hybrid DFT (HSE06) predicts that orthorhombic silver bismuth oxide Ag2BiO3 [#52] (structure optimized with r2SCAN, axes chosen so that c > b > a) (remark: its Fermi surface is small, so slight doping could change this greatly) has a (ρ₀λ)_a, constant mean free path of 416 ×10⁻¹⁶ Ω m², a ρλ along the b axis at constant λ of 123 ×10⁻¹⁶ Ω m², a ρ₀λ product along c (constant mean free path approximation) of 425 ×10⁻¹⁶ Ω m² and a ρλ (constant λ, from direction-averaged σ) of 233 ×10⁻¹⁶ Ω m².
DFT (PBEsol) predicts that Na2Ca2Ta3O10 [I4/mmm] (r2SCAN structure) has a (ρ₀λ)_a, constant mean free path of 33.2 ×10⁻¹⁶ Ω m², a ρ₀λ product along c (constant mean free path approximation) of 10400 ×10⁻¹⁶ Ω m² and a ρλ (constant λ, from direction-averaged σ) of 49.7 ×10⁻¹⁶ Ω m².
LAK predicts that cubic LiRhIn2 intermetallic [#225] (r2SCAN lattice parameters and atomic positions) has a ρ₀ × λ, isotropic constant electron mean free path of 9.51 ×10⁻¹⁶ Ω m².
DFT (PBEsol) gives CuAu-type MgIn (remark: not checked against measurements) a (ρ₀λ)_a, constant mean free path of 7.43 ×10⁻¹⁶ Ω m², a ρ₀λ product along c (constant mean free path approximation) of 8.40 ×10⁻¹⁶ Ω m² and a product of bulk resistivity and electron mean free path, averaged over current directions, with constant mean free path of 7.73 ×10⁻¹⁶ Ω m².
DFT (r2SCAN) gives tetragonal Lu2Ni2In intermetallic [#127] (r2SCAN lattice parameters and atomic positions) a (ρ₀λ)_a, constant mean free path of 17.8 ×10⁻¹⁶ Ω m², a ρ₀λ product along c (constant mean free path approximation) of 12.5 ×10⁻¹⁶ Ω m² and a ρλ (constant λ, from direction-averaged σ) of 15.6 ×10⁻¹⁶ Ω m².
DFT (PBEsol) gives Al8Mo3 [C2/m] (r2SCAN structure, axes b < a < c) (remark: its Fermi surface is small, so slight doping could change this greatly; it has a gap, or nearly one, in some functional, so may be no metal) a ρλ (constant λ, from direction-averaged σ) of 417 ×10⁻¹⁶ Ω m².
LAK predicts that YPd2Ga [Pnma] (r2SCAN structure, axes c < b < a) has a (ρ₀λ)_a, constant mean free path of 21.3 ×10⁻¹⁶ Ω m², a ρλ along the b axis at constant λ of 11.3 ×10⁻¹⁶ Ω m², a ρ₀λ product along c (constant mean free path approximation) of 22.6 ×10⁻¹⁶ Ω m² and a ρλ (constant λ, from direction-averaged σ) of 16.7 ×10⁻¹⁶ Ω m².
r²SCAN+SOC gives orthorhombic SrIrIn4 intermetallic [#51] (structure optimized with r2SCAN, axes chosen so that a > c > b) a (ρ₀λ)_a, constant mean free path of 46.2 ×10⁻¹⁶ Ω m², a ρλ along the b axis at constant λ of 21.4 ×10⁻¹⁶ Ω m², a ρ₀λ product along c (constant mean free path approximation) of 40.3 ×10⁻¹⁶ Ω m² and a ρλ (constant λ, from direction-averaged σ) of 32.2 ×10⁻¹⁶ Ω m².
DFT (PBEsol) gives rhombohedral BaPb3 intermetallic [#166] (r2SCAN lattice parameters and atomic positions) a (ρ₀λ)_a, constant mean free path of 32.5 ×10⁻¹⁶ Ω m², a ρ₀λ product along c (constant mean free path approximation) of 12.7 ×10⁻¹⁶ Ω m² and a ρλ (constant λ, from direction-averaged σ) of 21.3 ×10⁻¹⁶ Ω m².
DFT (r2SCAN) gives hexagonal HfAuGa intermetallic [#187] (r2SCAN lattice parameters and atomic positions) a (ρ₀λ)_a, constant mean free path of 39.3 ×10⁻¹⁶ Ω m², a ρ₀λ product along c (constant mean free path approximation) of 35.8 ×10⁻¹⁶ Ω m² and a ρλ (constant λ, from direction-averaged σ) of 38.1 ×10⁻¹⁶ Ω m².
hybrid DFT (HSE06) gives CsCl-type MgRh [#221] (r2SCAN lattice parameters and atomic positions) a ρ₀ × λ, isotropic constant electron mean free path of 7.85 ×10⁻¹⁶ Ω m².
TASK gives orthorhombic Cu3Al intermetallic [#59] (cell chosen so that a < b) (remark: not checked against measurements) a (ρ₀λ)_a, constant mean free path of 6.85 ×10⁻¹⁶ Ω m², a ρλ along the b axis at constant λ of 8.67 ×10⁻¹⁶ Ω m², a ρ₀λ product along c (constant mean free path approximation) of 8.01 ×10⁻¹⁶ Ω m² and a product of bulk resistivity and electron mean free path, averaged over current directions, with constant mean free path of 7.77 ×10⁻¹⁶ Ω m².
LAK predicts that ZrMoP [P-62m] (r2SCAN structure) has a (ρ₀λ)_a, constant mean free path of 37.6 ×10⁻¹⁶ Ω m², a ρ₀λ product along c (constant mean free path approximation) of 17.6 ×10⁻¹⁶ Ω m² and a ρλ (constant λ, from direction-averaged σ) of 27.3 ×10⁻¹⁶ Ω m².
hybrid DFT (HSE06) gives Pt5AgP [P4/mmm] (r2SCAN structure) (remark: the lattice has imaginary phonons at 295 K in one or more functionals) a (ρ₀λ)_a, constant mean free path of 9.65 ×10⁻¹⁶ Ω m², a ρ₀λ product along c (constant mean free path approximation) of 9.18 ×10⁻¹⁶ Ω m² and a ρλ (constant λ, from direction-averaged σ) of 9.49 ×10⁻¹⁶ Ω m².
hybrid DFT (HSE06) predicts that tetragonal Ru2Al3 intermetallic [#139] (remark: not checked against measurements) has a (ρ₀λ)_a, constant mean free path of 14.0 ×10⁻¹⁶ Ω m², a ρ₀λ product along c (constant mean free path approximation) of 31.8 ×10⁻¹⁶ Ω m² and a product of bulk resistivity and electron mean free path, averaged over current directions, with constant mean free path of 17.2 ×10⁻¹⁶ Ω m².
DFT (PBEsol) predicts that hexagonal MoSn2 intermetallic [#180] (r2SCAN lattice parameters and atomic positions) has a (ρ₀λ)_a, constant mean free path of 24.7 ×10⁻¹⁶ Ω m², a ρ₀λ product along c (constant mean free path approximation) of 50.5 ×10⁻¹⁶ Ω m² and a ρλ (constant λ, from direction-averaged σ) of 29.8 ×10⁻¹⁶ Ω m².